neodymium niobate (110) covered by MgAl2Se4(0001), lattice match 2
functional: r2SCAN+rVV10 with HSE06 band edges
remark: 4f levels left out
valence-band edge of the film above that of the substrate: 0.610 eV
conduction-band edge of the film above that of the substrate: -2.62 eV

palladium sulfide (101) covered by t-ZrO2(100)
functional: r2SCAN+rVV10 with HSE06 band edges
valence-band edge of the film above that of the substrate: -1.58 eV
conduction-band edge of the film above that of the substrate: 3.23 eV

copper zinc silicon sulfide (110) covered by Y6WO12(01-12)
functional: r2SCAN+rVV10 with HSE06 band edges
valence-band edge of the film above that of the substrate: -1.84 eV
conduction-band edge of the film above that of the substrate: -0.122 eV

I-42m NiSi3P4(102) on Pbcn MgNb2O6(110), fit 2
functional: r2SCAN+rVV10 with HSE06 band edges
valence-band edge of the film above that of the substrate: 3.81 eV
conduction-band edge of the film above that of the substrate: -0.456 eV

P42/mnm GeO2(110) on R-3 Ba2BiSbO6(10-14)
functional: r2SCAN+rVV10 with HSE06 band edges
valence-band edge of the film above that of the substrate: -1.82 eV
conduction-band edge of the film above that of the substrate: -0.770 eV

Pnma CaMnO3(010) on I4/mmm K2HgO2(001)
functional: r2SCAN+rVV10 with HSE06 band edges
valence-band edge of the film above that of the substrate: 0.537 eV
conduction-band edge of the film above that of the substrate: -0.839 eV

lanthanum oxysulfide (0001) covered by Ba4As2O(001)
functional: r2SCAN+rVV10 with HSE06 band edges
valence-band edge of the film above that of the substrate: 2.24 eV
conduction-band edge of the film above that of the substrate: -0.713 eV

P63/mmc YCuO2(10-10) on Pmc21 InGaN2(110) [wurtzite (10-10)]
functional: r2SCAN+rVV10 with HSE06 band edges
valence-band edge of the film above that of the substrate: -0.125 eV
conduction-band edge of the film above that of the substrate: 2.21 eV